r²SCANh gives Ga₂Al₅P₅S₃ in Pmc2₁, #26 a calculated minimum direct energy gap of 3.32 eV and a mass density of 2.75 g/cm³.